Calculated properties

Crystal & Space group & System & Functional & Remark & Result & measured \\
\hline
ScTaO4 & Cmc21 & at 5 GPa & DFT (PBE) & doubtful & mh* (harmonic average over directions) 2.614 m₀ & - \\
trigonal ordered Al₀.₂₅Ga₀.₇₅N & P3m1 & - & DFT (PBEsol) & - & mh* (harmonic average over directions) 0.530 m₀ & - \\
trigonal Al₅GaP₃As₃ & P3m1 & +1% biaxial strain parallel to (0001) & PBEsol+D3(BJ) & - & mh* (harmonic average over directions) 0.282 m₀; strain-induced change in total energy 2.276 meV/atom; average of the two in-plane principal stresses (tension taken as positive) 1.735 GPa & - \\
InGa3Al2P6 & Cm & - & DFT (r2SCAN) & - & mh* (harmonic average over directions) 0.350 m₀ & - \\
Ba4MgZr5O15 & Cmmm & - & DFT (r2SCAN) & doubtful & mh* (harmonic average over directions) 1.935 m₀ & - \\
trigonal ordered Mg₂Ge₀.₅Si₀.₅O₄ & P3m1 & +2.25% biaxial strain parallel to (10-10) & DFT (PBEsol) & - & mh* (harmonic average over directions) 3.863 m₀; average of the two in-plane principal stresses (tension taken as positive) 5.450 GPa & - \\
Na3CuO3 & P42/mnm & +1.5% biaxial strain in the (110) plane, other dimensions held & DFT (PBEsol) & doubtful & mh* (harmonic average over directions) 8.359 m₀ & - \\
cubic HfRbCsI₆ & F-43m & - & DFT (PBE) & doubtful & mh* (harmonic average over directions) 1.003 m₀ & - \\
rhombohedral ordered Mg₀.₇₅Zn₀.₂₅O & R-3m & at p = 6 GPa & DFT (PBEsol) & - & mh* (harmonic average over directions) 1.121 m₀ & - \\
wurtzite cuprous chloride & - & +1.6% strain applied along the [1-100] axis & DFT (PBE) & - & mh* (harmonic average over directions) 0.896 m₀; strain-induced change in total energy 0.485 meV/atom; uniaxial stress (+ tensile, − compressive) 0.495 GPa & unstrained CuCl (F-43m): hole mass = 1.8 m_e (single crystal) \\
orthorhombic ordered W₀.₇₅Mo₀.₂₅Se₂ & Pmm2 & +4.5% biaxial strain parallel to (010) & GFN1-xTB (tight binding) & - & mh* (harmonic average over directions) 0.584 m₀; strain-induced change in total energy 42.35 meV/atom; average of the two in-plane principal stresses (tension taken as positive) 7.341 GPa & - \\
GaAl2P3 & C222 & - & DFT (LDA) & - & mh* (harmonic average over directions) 0.288 m₀ & - \\
orthorhombic B₃NP₂ & Imm2 & +1% biaxial strain parallel to (100) & DFT (LDA) & - & mh* (harmonic average over directions) 0.296 m₀ & - \\
tetragonal In₂AsAlN₄ & I-4 & - & LAK & - & mh* (harmonic average over directions) 1.479 m₀ & - \\
Ti2N2O & Cmc21 & +1.5% biaxial strain in the (010) plane, other dimensions held & GLLB-SC & doubtful & mh* (harmonic average over directions) 2.673 m₀ & - \\
monoclinic ordered ZnIn₀.₅Al₁.₅O₄ & Cm & under biaxial strain of -4.5% in the (100) plane, other dimensions fixed & DFT (PBE) & doubtful & mh* (harmonic average over directions) 2.003 m₀ & - \\
BaSr2Zr3O9 & P-3m1 & - & DFT (r2SCAN) & doubtful & mh* (harmonic average over directions) 1.276 m₀ & - \\
orthorhombic B₃N₂P & Imm2 & ε = +1.6% along [100], all other strain components zero & DFT (LDA) & doubtful & mh* (harmonic average over directions) 0.354 m₀ & - \\
orthorhombic Mg₄Cd₃O₇ & Imm2 & -0.5% strain applied along the [010] axis & mBJ & - & mh* (harmonic average over directions) 1.787 m₀ & - \\
rhombohedral ordered TiPtGe₀.₅Si₀.₅ & R3m & +0.8% biaxial strain parallel to (0001) & DFT (PBE) & - & mh* (harmonic average over directions) 0.696 m₀; strain-induced change in total energy 1.749 meV/atom; average of the two in-plane principal stresses (tension taken as positive) 2.308 GPa & - \\
monoclinic ordered W₀.₂₅Mo₀.₇₅S₁.₅Se₀.₅ & Cm & under biaxial strain of +4.5% in the (100) plane, other dimensions fixed & DFT (PBE) & doubtful: the gap is so narrow that the bands may be inverted & mh* (harmonic average over directions) 0.685 m₀ & - \\
rhombohedral ordered Ga₀.₆Al₀.₄P & R3m & - & PBE+D4 & - & mh* (harmonic average over directions) 0.264 m₀ & - \\
monoclinic Na₆SiWO₈ & P2 & - & DFT (PBEsol) & doubtful & mh* (harmonic average over directions) 2.907 m₀ & - \\
InAl4N5 & R-3m & -2.25% biaxial strain in the (0001) plane, other dimensions held & AM05 & - & mh* (harmonic average over directions) 0.691 m₀; strain-induced change in total energy 19.30 meV/atom; average of the two in-plane principal stresses (tension taken as positive) -15.85 GPa & - \\
cubic SrTiO3 & Pm-3m & - & r2SCAN+rVV10 & doubtful & mh* (harmonic average over directions) 1.145 m₀ & - \\
Ba3SnTi2O9 & P4/mmm & - & DFT (PBE) & doubtful & mh* (harmonic average over directions) 1.200 m₀ & - \\
zinc-blende CdTe & F-43m & - & DFT (r2SCAN) & - & mh* (harmonic average over directions) 0.206 m₀; melting point 1275 K & hole mass = 0.66 m_e (zincblende, 77 K), melting point = 1365 K (sphalerite) \\
ordered W₀.₅Mo₀.₅S₂ & - & two-dimensional crystal, -1.5% equibiaxial in-plane strain & GLLB-SC & - & mh* (harmonic average over directions) 0.515 m₀ & - \\
PbGeSi4 & Imm2 & - & TASK & - & mh* (harmonic average over directions) 0.138 m₀ & - \\
rhombohedral Ge₅Si₉ & R3m & - & DFT (PBEsol) & - & mh* (harmonic average over directions) 0.165 m₀ & - \\
SrAl2ZrO6 & I-42m & - & rSCAN & - & mh* (harmonic average over directions) 1.018 m₀ & - \\
orthorhombic ordered Mg₀.₄Zn₀.₆O & Imm2 & -0.5% biaxial strain parallel to (001) & DFT (LDA) & - & mh* (harmonic average over directions) 1.177 m₀ & - \\